Computed values

A neutral Ta vacancy (site 2 of 3) in ordered Ta0.4375Nb0.5625 (space group Pm-3m) (32-atom supercell) was studied in HSE06, where its D(E) averaged from about 0.4 eV below to about 0.4 eV above EF equals 0.969 states/eV per atom. Nb5Ru (space group C2/m) was studied in r2SCAN, where its D(E) averaged from about 0.4 eV below to about 0.4 eV above EF equals 0.809 states/eV per atom.